First-principles data

scandium indium gallium nitride (ScInGaN<sub>3</sub>) (C2/m) was studied in DD-r2SCANH, where its calculated largest gap near E<sub>F</sub> equals 2.774 eV and its calculated gap between the highest occupied and lowest unoccupied levels equals 2.774 eV.